{"formula": "orthorhombic Al₄NAs₃", "sg": "Amm2", "xc": "PBEsol", "volume [Å³/atom]": 19.1}
{"formula": "orthorhombic Na₃HF₂", "sg": "Immm", "xc": "r²SCAN", "volume [Å³/atom]": 12.6}
{"formula": "hexagonal ScAuO₂", "sg": "P6₃/mmc", "xc": "PBEsol", "volume [Å³/atom]": 13.6}
{"formula": "orthorhombic ordered GaAs₀.₈P₀.₂", "sg": "Imm2", "xc": "PBEsol", "volume [Å³/atom]": 22.1}